According to r²SCAN, ZrSnO4 (Cmmm) has a strongest infrared line wavenumber of 339 cm^-1, an I_IR of the strongest band of 2287 km/mol, an infrared intensity sum of 6650 km/mol and a highest LO frequency of the IR-active modes of 751 cm^-1.
According to r²SCAN, Ca2(AsO4)Cl (Pbcm) has a highest LO frequency of the IR-active modes of 898 cm^-1.
At the r²SCAN level, YZn5 (P6/mmm) shows a dν/dP of the highest-wavenumber mode of 5.0 cm-1/GPa, a −d ln ω_max/d ln V of 1.85, a smallest Gruneisen parameter of phonon modes at 50 cm-1 and above of 1.1 and a B of 91 GPa.
According to r²SCAN, Ga2Se2S (Cc) (remark: signs depend on the cell's orientation) has a r33 Pockels coefficient of 3.32 pm/V, a r13 Pockels coefficient of -3.07 pm/V, a r51 Pockels coefficient of -1.82 pm/V, a r42 Pockels coefficient of -1.80 pm/V, a r11 Pockels coefficient of 1.56 pm/V and a r53 Pockels coefficient of 0.97 pm/V.